Simulation summary

the fifth transition state in the aqueous oxidation of the Ge-H bond of GeF3-H by HO2⁻, 3 further explicit waters, etchant at 1 mol/L, multistep oxidation; at this point: H-O forms, Ge-H breaks and O-O breaks
functional: B3LYP-D4/C-PCM
Ge(central)–H(leaving) bond length: 1.625 Å
absolute value of the imaginary frequency: 755 cm⁻¹

intermediate in the aqueous cleavage of the Ge-H bond of GeH(GeH3)2-H (a cluster model of germanium) by OH⁻, no further explicit waters, etchant at 1 mol/L, direct path with no adduct; at this point: with the bond broken and a new group on the center
functional: B3LYP-D4/C-PCM
Ge(central)–H(leaving) bond length: 3.463 Å
internuclear separation R(Ge–O) of the new bond: 1.820 Å
angle subtended at the central atom by the added group and the leaving group: 41 degrees

gaseous GeHF3, name: trifluorogermane
functional: ωB97X-D3(BJ)
interatomic distance d(Ge-H): 1.513 Å
centre-to-ligand Ge–F distance: 1.711 Å
bond angle ∠(F–Ge–F): 106 degrees
θ(F–Ge–H): 112 degrees

first transition state in the aqueous cleavage of the Ge-H bond of Ge(GeH3)(OH)2-H (a cluster model of germanium) by water, 3 further explicit waters, in pure water, associative path; at this point: Ge-O forms and 2 H transfers
functional: B3LYP-D4/C-PCM
Ge(central)–H(leaving) bond length: 1.542 Å
absolute value of the imaginary frequency: 677 cm⁻¹
length of the forming Ge–O bond: 2.049 Å
attack angle relative to the bond to the leaving group: 89 degrees

gaseous GeH2Cl2⁺, doublet, cation of: dichlorogermane
functional: ωB97X-D3(BJ)
centre-to-ligand Ge–H distance: 1.511 Å
centre-to-ligand Ge–Cl distance: 2.191 Å
bond angle ∠(Cl–Ge–Cl): 74 degrees
θ(Cl–Ge–H): 111 degrees
bond angle ∠(H–Ge–H): 127 degrees

second intermediate in the aqueous cleavage of the Ge-H bond of Ge(GeH3)2(OH)-H (a cluster model of germanium) by OH⁻, 3 further explicit waters, etchant at 1 mol/L, associative path; at this point: with the bond broken and a new group on the center
functional: B3LYP-D4/C-PCM
Ge(central)–H(leaving) bond length: 3.454 Å

transition state in the aqueous cleavage of the Ge-H bond of Ge(GeH3)3-H (a cluster model of germanium) by HF2⁻, 3 further explicit waters, etchant at 1 mol/L, direct path with no adduct; at this point: Ge-F forms, Ge-H breaks and H transfer
functional: B3LYP-D4/C-PCM
Ge(central)–H(leaving) bond length: 1.960 Å
absolute value of the imaginary frequency: 484 cm⁻¹
length of the forming Ge–F bond: 2.014 Å
attack angle relative to the bond to the leaving group: 177 degrees

the transition state in the aqueous cleavage of the Ge-H bond of GeH2(SiH3)-H (a cluster model of SiGe) by HF, 3 further explicit waters, etchant at 1 mol/L, direct path with no adduct; at this point: Ge-F forms, Ge-H breaks and 4 H transfers
functional: B3LYP-D4/C-PCM
Ge(central)–H(leaving) bond length: 1.805 Å
absolute value of the imaginary frequency: 1133 cm⁻¹
length of the forming Ge–F bond: 2.061 Å
attack angle relative to the bond to the leaving group: 176 degrees